Simulation summary

Y4Pt3Si (space group No. 25); r2SCAN; resistivity × MFP, worst axis 57.5 ×10⁻¹⁶ Ω m²
Ti4AuSiN2 (space group No. 187); r2SCAN; resistivity × MFP, worst axis 60.4 ×10⁻¹⁶ Ω m²
Mg4Rh3Zn (space group I4/mmm); r2SCAN; resistivity × MFP, worst axis 17.1 ×10⁻¹⁶ Ω m²
Co3Mn3S8 (space group No. 166); r2SCAN; resistivity × MFP, worst axis 68.9 ×10⁻¹⁶ Ω m²; current spin polarisation P 83 %
Ca6PtSb2 (space group No. 189); r²SCAN+rVV10; resistivity × MFP, worst axis 114 ×10⁻¹⁶ Ω m²; current spin polarisation P 11 %
PdZn2In (space group No. 63); r2SCAN; resistivity × MFP, worst axis 13.1 ×10⁻¹⁶ Ω m²
PdIn2Sn2 (space group I41/amd); r2SCAN; resistivity × MFP, worst axis 18.5 ×10⁻¹⁶ Ω m²
Ta2Se2S (space group No. 11); r2SCAN; resistivity × MFP, worst axis 93.0 ×10⁻¹⁶ Ω m²
Ba3Ag3In8 (space group No. 12); r2SCAN; resistivity × MFP, worst axis 31.7 ×10⁻¹⁶ Ω m²
Sr3Ag3Al8 (space group No. 71); r2SCAN; resistivity × MFP, worst axis 25.6 ×10⁻¹⁶ Ω m²
YPdGe2 (space group No. 63); r2SCAN; resistivity × MFP, worst axis 41.4 ×10⁻¹⁶ Ω m²
SrLaNi2P2 (space group P-3m1); r2SCAN; resistivity × MFP, worst axis 268 ×10⁻¹⁶ Ω m²
Ca3Cu8Zn (space group No. 160); r2SCAN; resistivity × MFP, worst axis 20.9 ×10⁻¹⁶ Ω m²
Sr2NiRhIn4 (space group No. 38); r2SCAN; resistivity × MFP, worst axis 24.1 ×10⁻¹⁶ Ω m²
MgPd5Te (space group P4/mmm); r2SCAN; resistivity × MFP, worst axis 27.6 ×10⁻¹⁶ Ω m²
InTeS2 (space group R-3m); r²SCAN+rVV10; resistivity × MFP, worst axis 74.4 ×10⁻¹⁶ Ω m²
ordered BaAu2In1.5Ga0.5 (space group No. 115); r2SCAN; resistivity × MFP, worst axis 31.7 ×10⁻¹⁶ Ω m²
ScRuCuAl (space group Pmmm); r2SCAN; resistivity × MFP, worst axis 13.2 ×10⁻¹⁶ Ω m²
ordered Mg0.75Zn0.25Ag3 (space group No. 123); r2SCAN; resistivity × MFP, worst axis 10.6 ×10⁻¹⁶ Ω m²
CaMgAuIn (space group No. 12); r2SCAN; resistivity × MFP, worst axis 22.7 ×10⁻¹⁶ Ω m²
Ca3Pd12Bi (space group No. 123); r2SCAN; resistivity × MFP, worst axis 22.1 ×10⁻¹⁶ Ω m²
La5Cu2Au5 (space group No. 12); r2SCAN; resistivity × MFP, worst axis 33.6 ×10⁻¹⁶ Ω m²
Lu3Be2Si4 (space group C2/m); r2SCAN; resistivity × MFP, worst axis 26.5 ×10⁻¹⁶ Ω m²
BaCo2Ga2 (space group No. 70); r2SCAN; resistivity × MFP, worst axis 487 ×10⁻¹⁶ Ω m²
YRh3In2 (space group No. 164); r2SCAN; resistivity × MFP, worst axis 52.7 ×10⁻¹⁶ Ω m²
Fe3AuO (space group Cmcm); r2SCAN; resistivity × MFP, worst axis 24.7 ×10⁻¹⁶ Ω m²; current spin polarisation P 62 %
Sr2Mg4SnGe3 (space group P-4m2); r2SCAN; resistivity × MFP, worst axis 366 ×10⁻¹⁶ Ω m²
Zr6As2N (space group No. 12); r2SCAN; resistivity × MFP, worst axis 43.4 ×10⁻¹⁶ Ω m²
V3Mn2Rh (space group No. 123); r2SCAN; resistivity × MFP, worst axis 12.4 ×10⁻¹⁶ Ω m²; current spin polarisation P -56 %
ordered Ba1.5Sr1.5Ga2 (space group No. 38); r2SCAN; resistivity × MFP, worst axis 58.0 ×10⁻¹⁶ Ω m²; current spin polarisation P 22 %
Rb3Pu2HfS6 (space group No. 12); r²SCAN+rVV10; resistivity × MFP, worst axis 387 ×10⁻¹⁶ Ω m²; current spin polarisation P 100 %
CuSbS (space group No. 31); r2SCAN; resistivity × MFP, worst axis 29.0 ×10⁻¹⁶ Ω m²